- amorphous SiO2 with 4.1 F per nm², ligand transfer F* + In(CH3)3 → CH3* + InF(CH3)2, which hands CH3 to a top Si atom (originally bonded to 3 O and 1 F), 1.45 nm² cell: RPBE//r2SCAN+rVV10 (remark: r2SCAN+rVV10 missed its lab check on barriers; one patch of a glass that a learned potential made; the surface is metastable, as it has a lower form) barrier height measured from the adsorbed state 1.18 eV, energy of the transition state relative to the isolated reactants 1.50 eV, activation energy of the reverse reaction, measured from the adsorbed products 1.18 eV, overall activation energy with desorption included, taken as the largest climb from any state to a later one 1.50 eV